DFT results

1. ZrSe2I2, P substitutional on Se (PSe) (site 1 of 2) in a sheet, on 1 of 12 sublattice sites: DFT (PBEsol) (remark: doubtful) ionization energy 5.28 eV